First-principles data

We ran r²SCAN with HSE06 band edges on a native Sc interstitial (Sc_i) in 3R-CuO2Sc (under the most favorable growth conditions for the defect) and found that its midgap formation energy is 7.28 eV.

When Li on the Ca site (Li_Ca) in B4CaS7 [Pmn21] is calculated with r²SCAN with HSE06 band edges (remark: further charges may be stable), the number of unpaired electrons in the 0 charge state is 1 and the number of unpaired electrons in the -1 charge state is 0.00.

We ran DFT-HSE06 on a Ga–La defect pair (Ga_Hf–La_Zr) in HfO4Zr [Pc] (long-range-ordered alloy) (remark: the host may rearrange around Ga_Hf–La_Zr(0); shallow levels aren't counted) and found that its most positive stable charge state is 0 e.

We ran DFT-r2SCAN on the (001) surface plane of Fe3MnSi8 [P4/mmm] (outermost layer Si, subsurface Fe, Si, Si, Fe, Si, Si and Fe) and found that its vacuum work function is 4.93 eV.